Hf3ZrO8 [P-4m2], Ti substituting for Zr, 1 in 4
functional: revPBE
remark: doubtful: it includes the strain energy of another functional's geometry
ΔE_sub: 1.3 eV

MnP-type nickel monosilicide [Pnma, orthorhombic]
functional: r2SCAN
remark: doubtful: it includes the strain energy of another functional's geometry
E_form: -0.5 eV per atom
expt.: formation enthalpy = -20.5 kcal/mol (298 K, listed as formation energy)

In5AlAs6 [P1]
functional: HSE03
computed width of the largest electronic gap close to EF: 0.554 eV
computed ε(lowest unoccupied) − ε(highest occupied): 0.554 eV

monoclinic Ti3CN2 [P21/m, monoclinic], neutral V_Ti defect (next to 2 C and 4 N), supercell of 24 atoms
functional: rev-vdW-DF2
density of electronic states g(E) within roughly 0.4 eV on either side of the Fermi level: 0.242 states/eV per atom

rhombohedral ordered InP0.5As0.5 [R-3m, rhombohedral]
functional: PBEsol
E_form: -0.1 eV per atom

InAs (indium arsenide), film with its surfaces parallel to the (110) planes, approximately 11 Å thick, with Sb on the outermost As sites
functional: PBEsol
ionization potential (IP): 4.5 eV

rhombohedral ordered In0.5Ga0.5As0.5Sb0.5 [R3m, rhombohedral]
functional: r2SCAN
cell volume per atom: 29 Å³ per atom

hexagonal BAs (boron arsenide) [P63/mmc, hexagonal], two-dimensional crystal, 3-layer slab
functional: rev-vdW-DF2
ionization potential (IP): 5.1 eV

monoclinic VMoCo2Ni2 [C2, monoclinic]
functional: PBE+D2
density of electronic states g(E) within roughly 0.4 eV on either side of the Fermi level: 1.172 states/eV per atom

NiPt, film with its surfaces parallel to the (110) planes, approximately 8 Å thick, {100} in cubic notation, with copper replacing the outermost platinum
functional: PBEsol
density of electronic states g(E) within roughly 0.2 eV on either side of the Fermi level: 1.542 states/eV per atom
spin polarisation near the Fermi level: -67.53 %
highest spin magnetic moment among all atomic sites: 0.702 μB

monoclinic InGaO3 [C2/m], (100) surface, 19.0 Å film
functional: PBE
computed band-gap energy: 1.8 eV
expt.: bulk InGaO3 (β-Ga2O3 type, C2/m): band gap = 3.3 eV (approximate)

HfSi, (100) film, about 10 Å thick
functional: r2SCAN
computed band-gap energy: 0.0 eV

hexagonal WSe2 (tungsten diselenide) [P63/mmc, hexagonal], neutral V_W defect, biaxially strained by -1.2% in the (0001) plane, supercell of 24 atoms, tungsten-rich
functional: LDA
remark: doubtful: it includes the strain energy of another functional's geometry
ΔEf: 4.9 eV

orthorhombic Ba2PdO3 [Immm, orthorhombic], (100) facet, film 5.8 angstroms in thickness
functional: r2SCAN
E_vac − EF: 2.9 eV

rhombohedral ordered In0.5Ga0.5S0.5Se0.5 [R3m, rhombohedral], I_S defect (next to 3 In), substitution level 1/8
functional: SevenNet-l3i5 (machine-learned potential)
remark: doubtful: it includes the strain energy of another functional's geometry
ΔE_sub: 0.3 eV

monoclinic ordered Cd0.75Zn0.25S0.5Se0.5 [Cm, monoclinic], (010) facet, film 4.2 angstroms in thickness
functional: LDA
ionization potential (IP): 6.1 eV